Computed values

With r2SCAN, we obtain for Sc4Ni2RhZn (R-3m) an interband ε_2 averaged over 800–2500 nm of 26.
With r2SCAN, we obtain for Hf2VCo3 (R-3m) an interband ε_2 averaged over 800–2500 nm of 41.
Calculations on DyNiGe3 (Cmmm) with r2SCAN yield an interband ε_2 averaged over 800–2500 nm of 25.
With r2SCAN, we obtain for TiVS2 (Pmma) an interband ε_2 averaged over 800–2500 nm of 17.
With r2SCAN, we obtain for Y3Pt4Ge4 (Immm) an interband ε_2 averaged over 800–2500 nm of 15.
Calculations on Zr4InGe7 (I-4m2) with r2SCAN yield an interband ε_2 averaged over 800–2500 nm of 36.
With r2SCAN, we obtain for Ca3Rh2P3 (Cmcm) an interband ε_2 averaged over 800–2500 nm of 20.
Calculations on Ti5Bi (P-62m) with r2SCAN yield an interband ε_2 averaged over 800–2500 nm of 38.
Calculations on HfTi5Ga6 (Immm) with r2SCAN yield an interband ε_2 averaged over 800–2500 nm of 20.
Calculations on LaScGe3 (P63/mmc) with r2SCAN yield an interband ε_2 averaged over 800–2500 nm of 23.
With r2SCAN, we obtain for Ag5Au6 (C2/m) an interband ε_2 averaged over 800–2500 nm of 33.
With r2SCAN, we obtain for Sc6MgNi5 (Cmmm) an interband ε_2 averaged over 800–2500 nm of 25.
With r2SCAN+rVV10, we obtain for BaAgAuSb2 (P4/nmm) an interband ε_2 averaged over 800–2500 nm of 13.
Calculations on Nb3B2 (P4/mbm) with r2SCAN yield an interband ε_2 averaged over 800–2500 nm of 36.
Calculations on NbCo2Pd (P4/mmm) with r2SCAN yield an interband ε_2 averaged over 800–2500 nm of 29.
With r2SCAN, we obtain for Sr2CaPt2 (P4/mbm) an interband ε_2 averaged over 800–2500 nm of 28.